First-principles data

Crystal; Symmetry; Case; Theory; Onset energy of strong light absorption (abs. coeff. 10/μm) [eV]; Optical reflectance for 589 nm light [%]; Index of refraction at 589 nm; Extinction coefficient at 589 nm; Index of refraction at 193 nm; Extinction coefficient at 193 nm
ilmenite-type ZnSnO3; R-3; +1.5% shear strain between [11-20] and [0001]; r2SCAN; 3.788; 12.75; 2.111; 0.001; 2.143; 0.690
monoclinic Ca4HfPtO8; #10; -4.5% biaxial strain in the (010) plane, other dimensions held; r2SCAN; 3.654; 14.60; 2.237; 0.027; 2.225; 0.666
AgCuBi2O2S2; P-4m2; -; v2-sregTM; 1.858; 36.41; 3.848; 0.838; 2.158; 2.232
trigonal SrRu2S6; #162; -; r2SCAN; 1.038; 41.02; 3.625; 1.787; 1.845; 1.384